Simulation summary

GeSi5C2 (P3m1), N substituting for C (next to 4 Si), 1 in 8; r²SCAN; density of states within about 0.4 eV of the Fermi level 0.178 states/eV per atom
CdZn4S5 (Cm), neutral hydrogen interstitial defect (H_i), 30-atom cell, from the pure elements; PBEsol; defect formation energy 2.19 eV
ScZrRuFe (F-43m); PBEsol; energy of formation -0.39 eV/atom
Co4ZnAl5 (P4/mmm); r²SCAN; lattice constant a 2.835 Å; lattice constant c 14.81 Å; density 6.084 g/cm³; mean distance to the nearest neighbour 2.458 Å; shortest distance between two atoms 2.410 Å
WMo2Co2(110) surface (I4mm), 10.9 Å film; PBEsol (remark: doubtful); density of states within about 0.2 eV of the Fermi level 1.036 states/eV per atom; spin polarisation near the Fermi level -1.36 %; largest spin moment on one atom 0.724 μB
WHfTe2S2 (Cm); r²SCAN+rVV10; energy of formation -0.78 eV/atom
Au3Cu (C2/m), substitutional platinum impurity at the gold site (Pt_Au) (site 2 of 3), 1 in 24; HSE06 (remark: doubtful: it includes the strain energy of another functional's geometry); substitution energy -0.25 eV
HfNbTi2C4(010) surface (Cm), 6.3 Å film; GAM; density of states within about 0.2 eV of the Fermi level 0.466 states/eV per atom